Calculations on a surface Ta atom (bonded to 5 N, and to F of the adsorbate; 0.5 Å below the adsorbate-free surface's top heavy atom; one of 2 alike) beside reacted NF3 (split into N (on Ta) and 3 × F (on Ta)) on structurally distorted (100)-oriented cubic TaN with a bare surface (coverage 0.65 per nm²) with r2SCAN+rVV10 (remark: the thin slab distorts; the surface is metastable, as it has a lower form; other products may be lower) yield a shortest Ta–N bond of 2.10 Å, a d_max(Ta–N) of 2.29 Å and an interatomic distance of the Ta-F bond (substrate to adsorbate) of 1.91 Å.